{"formula": "zircon-type hafnium silicate", "case": "complex formed by a fluorine atom occupying an oxygen lattice site and a nitrogen atom occupying an oxygen lattice site (F_O–N_O), charge -1, spin 1/2, about Cs symmetry, nucleus: O with 1 Si at 1.65 Å and 2 Hf at 2.08 to 2.25 Å, 1.65 Å from the atom with the most spin, mean of 2 alike", "xc": "HSE06", "remark": "this charge is never the stable one; the sign means little, as η is near 1", "¹⁷O quadrupole coupling constant [MHz]": 2.74, "η": 0.92}